First-principles data

crystal; space group; system; method; remark; result
W4MoS10; R3m; -; GFN1-xTB (tight binding); doubtful: it relaxed to a cell whose proportions differ from the given one's by over 8%; "calculated largest Eg near the Fermi energy 0.804 eV; calculated energy of the lowest unoccupied state relative to the highest occupied state 0.804 eV"
orthorhombic MgS3Zn2; #44; -; sX-LDA; -; calculated direct band gap 3.248 eV
monoclinic C3GaNSi3; #6; neutral vacant Ga site (Vac_Ga), 32-atom supercell, referenced to the pure elements; PET-OMat-S+D3(BJ) (machine-learned potential); -; E_form 5.5 eV
triclinic C4GaV8; #2; neutral vacant C site (Va_C) (site 2 of 2), 26-atom supercell, referenced to the pure elements; DFT-HSE06; doubtful: it includes the strain energy of another functional's geometry; E_form 2.8 eV